First-principles data

[r²SCAN+rVV10] β-Si₃N₄(0001) (NH₂: 6.0 nm⁻², NH: 6.0 nm⁻²), band of the scissor of NH2 bonded to Si (3 modes per cell) at the reacting site before the step N-H* + Hf(OMe)4 → N-Hf(OMe)3* + MeOH, A_cell = 1.5 nm² (remark: such values missed their lab check in r2SCAN+rVV10): harmonic wave number of the lowest-energy mode in the band = 1523 cm-1, max. harmonic freq. in the band = 1533 cm-1, ν̃_harm (E ⊥ surface) = 1533 cm-1, band position (harmonic, electric vector parallel to the surface) = 1525 cm-1
[r²SCAN+rVV10] otherwise hydrogen-covered silicon (110) face, band of the bend of SiH bonded to Ge and two Si (2 modes per cell) at the reacting site after the step SiH2Cl2(g) → SiH2Cl* + Cl* (at two bonded surface atoms (bare Ge and bare Ge)), A_cell = 1.3 nm² (remark: the product may have lower forms): harmonic wave number of the lowest-energy mode in the band = 620 cm-1, max. harmonic freq. in the band = 634 cm-1
[r²SCAN+rVV10] (101)-oriented alpha-cristobalite SiO₂ with 4.9 surface NH₂ sites per nm², band of the symmetric C-H stretch of CH3 bonded to Si (3 modes per cell) at the reacting site after the step N-H* + SiMe3(NMe2) → N-SiMe3* + HNMe2, A_cell = 1.6 nm² (remark: such values missed their lab check in r2SCAN+rVV10; one of several forms of this termination; the product may have lower forms): harmonic wave number of the lowest-energy mode in the band = 3006 cm-1, max. harmonic freq. in the band = 3011 cm-1
[r²SCAN+rVV10] otherwise H-covered Ge(001)-2×1, band of the rock of GeH3 bonded to Ge (2 modes per cell) at the reacting site before the step GeH3* → GeH* + H2(g) (at the two atoms of one dimer (Ge-GeH3 and Ge-H)), 2.6 nm² cell: harmonic wave number of the lowest-energy mode in the band = 448 cm-1, max. harmonic freq. in the band = 455 cm-1
[r²SCAN+rVV10] hydroxylated α-Al₂O₃(0001) with a bridging OH density of 15.3 nm⁻², band of the bend of OH bonded to two Al (mixed with the bend of OH bonded to two Al and Mo; the 2nd highest in wavenumber of 4 such; 2 modes per cell) at the reacting site after the step O-H* + MoOCl4 → O-MoOCl3* + HCl, A_cell = 1.4 nm² (remark: such values missed their lab check in r2SCAN+rVV10; the product may have lower forms): harmonic wave number of the lowest-energy mode in the band = 929 cm-1, max. harmonic freq. in the band = 933 cm-1